Calculated properties

## EuGaGe (space group P63/mmc)
r2SCAN results
nearest neighbours (Ga–Ge): 2.51 Å
nearest neighbours (Eu–Ga): 3.08 Å
nearest neighbours (Eu–Ge): 3.15 Å

## AgInSeS (space group Cc)
r2SCAN+rVV10 shifted to the HSE06 gap results
calculated onset above band gap: 0.11 eV
onset of direct absorption at 10 per μm: 2.58 eV
direct absorption at 589 nm: 6.9 per μm
efficiency of an ideal solar cell 0.5 μm thick by direct absorption: 30.3 %

## InSb3S6 (space group P21/m)
r2SCAN+rVV10 shifted to the HSE06 gap results
calculated onset above band gap: 0.28 eV
onset of direct absorption at 10 per μm: 2.61 eV
direct absorption at 589 nm: 1.5 per μm
efficiency of an ideal solar cell 0.5 μm thick by direct absorption: 18.5 %

## Ba2In3Ga (space group Cm)
r2SCAN results
mean interband ε2 from 800 to 2500 nm: 26

## Na3Pu2ZrS6 (space group C2/m)
r2SCAN results
net moment: 0.92 μB per atom

## Ca5Pd2Ga (space group I4/mcm)
r2SCAN results
electrons per atom (filled shells, Pd 4d): 9.7
band centre from the Fermi level (filled shells, Pd 4d): -2.98 eV
electrons per atom (filled shells, Ga 4s): 1.7
band centre from the Fermi level (filled shells, Ga 4s): -5.69 eV
electrons per atom (filled shells, Ga 4p): 3.6
band centre from the Fermi level (filled shells, Ga 4p): -0.99 eV

## Sc3CNS (space group P-3m1)
r2SCAN results
plasma frequency: 2.49 eV
rms Fermi velocity: 3.63 ×10⁵ m/s
resistivity times mean free path: 31.9 ×10⁻¹⁶ Ω m²
lowest plasma frequency: 0.19 eV
highest plasma frequency: 3.05 eV
resistivity times mean free path along best axis: 21.3 ×10⁻¹⁶ Ω m²

## M'-LuTaO4 (space group P2/c)
r2SCAN results
electron mass (at 27° from c): 1.4 m_e
electron mass (at 27° from the normal to the bc plane): 3.1 m_e
electron mass (along b): 3.4 m_e

## YbRuRhGe2 (space group I-4m2)
r2SCAN results
reflectance (450 nm): 45 %
reflectance (550 nm): 47 %
reflectance (633 nm): 49 %
reflectance (650 nm): 49 %

## LaPdZn (space group P63/mmc)
r2SCAN results
mean Bader basin volume (La): 22.7 Å³
mean Bader basin volume (Pd): 26.1 Å³
mean Bader basin volume (Zn): 18.8 Å³

## LaMgCoGa2 (space group P4/mmm)
r2SCAN results
interband ε2 (3 eV): 18
interband ε2 (5 eV): 7.8

## strontium digallide (space group P6/mmm)
r2SCAN results
mean Bader basin volume (Sr): 20.9 Å³
mean Bader basin volume (Ga): 28.0 Å³